{"compound": "single arsenic vacancy near the interface of fully strained Al0.25Ga0.75As on (001)-oriented GaAs", "system": "5.0 Å into the Al0.25Ga0.75As from interface 1, at a site bonded to 1 Al + 3 Ga, Fermi level at the VBM of GaAs, against grey As", "method": "HSE06 hybrid DFT", "remark": "one site in one model; not checked against measurements", "formation energy of the defect with charge q = +3 [eV]": 3.41, "formation energy of the defect with charge q = +2 [eV]": 3.45, "formation energy of the defect with charge q = +1 [eV]": 3.11}
{"compound": "vacancy on the Ga site near the interface of SiO2 on both polar surfaces of Al0.25Ga0.75N", "system": "5.8 Å into the Al0.25Ga0.75N from interface 1, the metal face, (0001), of Al0.25Ga0.75N against SiO2, at a site bonded to 4 N, Fermi level at the VBM of Al0.25Ga0.75N, against α-Ga", "method": "HSE06 hybrid DFT", "remark": "one site in one model; the defect moves or rebonds away from this site; a hybrid's energy for a metal is a doubtful reference; not checked against measurements", "formation energy of the defect with charge q = +2 [eV]": 6.04}
{"compound": "Hf(CH3O)(MeCp)2N adsorbed on Hf/N-terminated HfN(100)", "method": "r2SCAN+rVV10//rev-vdW-DF2", "remark": "the same calculation in rev-vdW-DF2 missed its lab check", "E_form (ref. Hf(s), CH4(g), H2O(g), NH3(g), H2(g)) [eV]": 8.69}
{"compound": "HCOO on Ru(10-15) at an initial Cp coverage of 1.8 nm⁻²", "system": "1.69 nm² cell", "method": "r2SCAN+rVV10//rev-vdW-DF2", "remark": "the same calculation in rev-vdW-DF2 missed its lab check on clean surfaces", "formation energy relative to H2O(g), CH4(g) and H2(g) [eV]": -0.06}
{"compound": "interstitial F in amorphous In-Zn oxide (In:Zn = 1:5)", "system": "at a site where it rests at charge -1 as a fluoride ion, with F bonded to Zn at 1.96 Å, Zn at 2.04 Å, Zn at 2.10 Å, Fermi level at the conduction band minimum, against ½F2", "method": "DD-PBE0", "remark": "a learned potential made the glass; not checked against measurements; one site in one model", "formation energy at charge -1 [eV]": -2.98}
{"compound": "IrF on the Si-terminated IrSi(011) surface (axes b < a < c) with a precoverage of 10.2 F per nm²", "system": "1.57 nm² cell", "method": "r2SCAN+rVV10//rev-vdW-DF2", "remark": "the same calculation in rev-vdW-DF2 missed its lab check on clean surfaces; the surface itself rearranges; the layer rearranges into a lower form than its reference; the search may have missed a lower arrangement of the layer; may include a further rebuilding of the surface", "formation energy, ΔE_form, using solid Ir, HF gas and H2 gas as references [eV]": 2.40, "shift in adsorption energy vs. the clean surface (positive if weaker) [eV]": 1.72}
{"compound": "(CH3)3CN(ads) on Al3Ta(110) with Al termination and a precoverage of 17.2 Al/nm²", "system": "1.4 nm² cell", "method": "RPBE//rev-vdW-DF2", "remark": "the same calculation in rev-vdW-DF2 missed its lab check on clean surfaces", "formation energy relative to CH4(g), NH3(g) and H2(g) [eV]": 2.99, "shift in adsorption energy vs. the clean surface (positive if weaker) [eV]": -0.35}
{"compound": "OH on N(CH3)2-precovered Mo(110) (2.7 N(CH3)2/nm²)", "system": "1.12 nm² cell", "method": "optB88-vdW//rev-vdW-DF2", "remark": "the same calculation in rev-vdW-DF2 missed its lab check on clean surfaces", "E_form using H2O gas and H2 gas as references [eV]": -1.41, "shift in adsorption energy vs. the clean surface (positive if weaker) [eV]": 0.06}
{"compound": "CH2CHCH on the Al/Rh-terminated (110) surface of RhAl at an initial Al(CH3) coverage of 5.9 nm⁻²", "system": "1.01 nm² cell", "method": "RPBE//rev-vdW-DF2", "remark": "the same calculation in rev-vdW-DF2 missed its lab check on clean surfaces; the layer rearranges into a higher form than its reference, and a lower one may exist; an adsorbed state may be short-lived", "E_form using CH4 gas and H2 gas as references [eV]": 6.10, "shift in adsorption energy vs. the clean surface (positive if weaker) [eV]": 1.80}
{"compound": "MoO adsorbate on Si-terminated Mo3Si(110) bearing 11.8 O atoms nm⁻²", "system": "1.35 nm² cell", "method": "r2SCAN+rVV10//rev-vdW-DF2", "remark": "the same calculation in rev-vdW-DF2 missed its lab check on clean surfaces; the surface itself rearranges; the layer rearranges into a higher form than its reference, and a lower one may exist; the layer has a lower arrangement that the search missed", "formation energy, ΔE_form, using solid Mo, H2O gas and H2 gas as references [eV]": 0.34}
{"compound": "interstitial H near the interface of ZrO2/SiO2 on Si(001)", "system": "1.3 Å into the amorphous SiO2 from interface 1, the upper (001) face of Si against SiO2, bonded to 1 O at charge +1, bonded to 1 Si at charge -1, Fermi level at the VBM of Si, against H2 molecules", "method": "HSE06 hybrid DFT", "remark": "one site in one model; not converged with the cell's size; its depth differs with its charge; not checked against measurements", "formation energy of the defect with charge q = -1 [eV]": 1.83}
{"compound": "V_O near the SiO2/4H-SiC(1-100) interface", "system": "2.0 Å into the amorphous SiO2 from interface 1, at a site bonded to 2 Si, Fermi level at the VBM of 4H-SiC, against O2 molecules", "method": "r2SCAN meta-GGA", "remark": "one site in one model; not checked against measurements", "formation energy of the defect with charge q = +2 [eV]": 6.94}
{"compound": "Al on Zn's site near the interface of amorphous Al2O3 on amorphous InGaZn4O7", "system": "3.8 Å into the amorphous InGaZn4O7 from interface 2, at a site bonded to 5 O, Fermi level at the VBM of amorphous InGaZn4O7, against fcc Al and hcp Zn", "method": "HISS", "remark": "one site in one model; a hybrid's energy for a metal is a doubtful reference; not checked against measurements", "formation energy of the defect with charge q = +1 [eV]": -7.10}
{"compound": "CH2NCH2/Ni2Al3(10-11) (Al-terminated)", "method": "RPBE//rev-vdW-DF2", "remark": "the same calculation in rev-vdW-DF2 missed its lab check", "formation energy relative to CH4(g), NH3(g) and H2(g) [eV]": 2.19}
{"compound": "SiHI2 adsorbed on Ni/Si-terminated NiSi(111) precovered with 6.9 Cl per nm²", "system": "1.16 nm² cell", "method": "rev-vdW-DF2", "remark": "this method missed its lab check on clean surfaces", "formation energy relative to HI(g), SiH4(g) and H2(g) [eV]": -1.56}
{"compound": "CoCl adsorbate on Si-terminated CoSi2(111) bearing 9.0 Cl atoms nm⁻²", "system": "1.12 nm² cell", "method": "rev-vdW-DF2", "remark": "this method missed its lab check on clean surfaces; the surface itself rearranges; the layer rearranges into a higher form than its reference, and a lower one may exist; may include a further rebuilding of the surface", "formation energy, ΔE_form, using solid Co, HCl gas and H2 gas as references [eV]": 0.63, "shift in adsorption energy vs. the clean surface (positive if weaker) [eV]": 1.80}
{"compound": "SiH3SiH2(ads) on TaSi2(10-12) with Si termination and a precoverage of 11.8 Si/nm²", "system": "1.53 nm² cell", "method": "rev-vdW-DF2", "remark": "this method missed its lab check on clean surfaces", "E_form using SiH4 gas and H2 gas as references [eV]": -0.96}
{"compound": "SiH3SiH2SiH2 adsorbed on Si-terminated NbSi2(10-12) precovered with 3.9 N(CH3)2 per nm²", "system": "1.53 nm² cell", "method": "rev-vdW-DF2", "remark": "this method missed its lab check on clean surfaces; the layer rearranges into a higher form than its reference, and a lower one may exist; an adsorbate has partly split; an adsorbed state may be short-lived", "E_form using SiH4 gas and H2 gas as references [eV]": -0.51, "shift in adsorption energy vs. the clean surface (positive if weaker) [eV]": 1.18}
{"compound": "an O vacancy near the interface of Al2O3 on In-terminated InAs(001)", "system": "1.1 Å into the amorphous Al2O3 from interface 2, the lower cation-terminated (001) face of InAs against Al2O3, at a site bonded to 2 Al + 1 In, Fermi level at the VBM of InAs, against O2 molecules", "method": "HSE06 hybrid DFT", "remark": "one site in one model; not converged with the cell's size; a lower structure may be missing; not checked against measurements", "formation energy of the defect with charge q = +2 [eV]": 2.90}
{"compound": "interstitial O in amorphous In-Ga oxide (In:Ga = 3:1)", "system": "at a site where it rests at charge 0 as a peroxide ion, with O bonded to In at 2.11 Å, In at 2.13 Å, and O bonded to In at 2.12 Å, Ga at 2.14 Å, Fermi level at the conduction band minimum, against ½O2", "method": "r2SCAN meta-GGA", "remark": "a learned potential made the glass; not checked against measurements, and a related check on crystals missed; a single hole may be bound too weakly; one site in one model; includes a lasting rearrangement of the glass", "formation energy at charge -1 [eV]": 0.36}
{"compound": "atomic carbon adsorbed on iridium (111) with nitrogen preadsorbed at 5.8 atoms/nm²", "system": "1.03 nm² cell", "method": "rev-vdW-DF2", "remark": "this method missed its lab check on clean surfaces", "E_form using CH4 gas and H2 gas as references [eV]": 2.46, "shift in adsorption energy vs. the clean surface (positive if weaker) [eV]": 1.08}
{"compound": "interstitial O near the a-Al2O3/a-InGa3Zn2O8 interface", "system": "0.2 Å into the amorphous InGa3Zn2O8 from interface 1, bonded to 1 O at charge +2, bonded to 2 Ga + 2 Zn at charge -2, Fermi level at the VBM of amorphous InGa3Zn2O8, against O2 molecules", "method": "HSE06 hybrid DFT", "remark": "one site in one model; the defect moves or rebonds away from this site; not checked against measurements", "formation energy of the defect with charge q = 0 [eV]": 1.10}
{"compound": "Zr(CH3)I3/D0_23-ZrAl3(110) (Al-terminated)", "method": "r2SCAN+rVV10//rev-vdW-DF2", "remark": "the same calculation in rev-vdW-DF2 missed its lab check", "formation energy relative to Zr(s), CH4(g), HI(g) and H2(g) [eV]": -6.27}
{"compound": "SiClOCH(CH3)2 adsorbed on Si/Ti-terminated Ti5Si3(0001)", "method": "RPBE//rev-vdW-DF2", "remark": "the same calculation in rev-vdW-DF2 missed its lab check; the program warned about an electronic state", "formation energy, gas references CH4, H2O, SiH4, HCl and H2 [eV]": 0.18}
{"compound": "SiH2CH3 adsorbed on Si-terminated MnP-type RhSi(011) (axes b < a < c) precovered with 8.8 Cl per nm²", "system": "1.58 nm² cell", "method": "r2SCAN+rVV10//rev-vdW-DF2", "remark": "the same calculation in rev-vdW-DF2 missed its lab check on clean surfaces", "formation energy relative to CH4(g), SiH4(g) and H2(g) [eV]": -0.67, "shift in adsorption energy vs. the clean surface (positive if weaker) [eV]": 0.47}
{"compound": "interstitial O near the interface of Hf0.5Zr0.5O2/SiO2 on Si(001)", "system": "0.1 Å into the amorphous Hf0.5Zr0.5O2 from interface 2, the first interface of SiO2 with Hf0.5Zr0.5O2, bonded to 1 Si + 2 Zr at charge 0, bonded to 1 Si + 2 Zr at charge -2, Fermi level at the VBM of Si, against O2 molecules", "method": "r2SCAN meta-GGA", "remark": "one site in one model; the defect moves or rebonds away from this site; not checked against measurements", "formation energy of the defect with charge q = 0 [eV]": 0.97}
{"compound": "interstitial H near the interface of Al2SiO5 on GaN(0001)", "system": "3.9 Å into the GaN from interface 1, the Ga face, (0001), of GaN against Al2SiO5, bonded to 1 N at charge +1, bonded to 3 Ga at charge -1, Fermi level at the VBM of GaN, against H2 molecules", "method": "HSE06 hybrid DFT", "remark": "one site in one model; the H stays a proton, with its electrons on the stack's own atoms; not checked against measurements", "formation energy of the defect with charge q = 0 [eV]": 2.76}
{"compound": "PFO adsorbed on Co(0001)", "method": "optB88-vdW//rev-vdW-DF2", "remark": "the same calculation in rev-vdW-DF2 missed its lab check", "E_form using H2O, PH3, HF and H2 gases as references [eV]": -2.03}
{"compound": "AlH2Cp adsorbed on Al/Ru-terminated RuAl(110)", "method": "optB88-vdW//rev-vdW-DF2", "remark": "the same calculation in rev-vdW-DF2 missed its lab check; an adsorbate's ring lies on the surface, and has nearly left its metal", "formation energy (against AlH2Cp(g)) [eV]": -4.02, "formation energy, ΔE_form, using solid Al, CH4 gas and H2 gas as references [eV]": 2.38}
{"compound": "interstitial Cl in amorphous InGaZnO4 of low density (5.24 g/cm³)", "system": "at a site where it rests at charge -1 as a chloride ion, with Cl bonded to Zn at 2.52 Å, In at 2.70 Å, In at 2.87 Å, Fermi level at the conduction band minimum, against ½Cl2", "method": "HSE06 (relaxed in HSE06)", "remark": "a learned potential made the glass; not checked against measurements; one site in one model; includes a lasting rearrangement of the glass", "formation energy at charge -1 [eV]": -1.48}
{"compound": "Al(CH3CH(CH2)CH3)2 adsorbed on Al/Cu-terminated η2-CuAl(001) (axes b < c < a)", "method": "RPBE//rev-vdW-DF2", "remark": "the same calculation in rev-vdW-DF2 missed its lab check", "formation energy, ΔE_form, using solid Al, CH4 gas and H2 gas as references [eV]": 6.48}
{"compound": "W vacancy near the h-BN/monolayer WSe2 interface", "system": "3.2 Å into the monolayer WSe2 from interface 2, at a site bonded to 6 Se, Fermi level at the VBM of monolayer WSe2, against bcc W", "method": "r2SCAN+rVV10", "remark": "one site in one model; includes a wider rearrangement of the stack; not converged with the cell's size; not checked against measurements", "formation energy of the defect with charge q = +1 [eV]": 5.78, "formation energy of the defect with charge q = 0 [eV]": 5.56}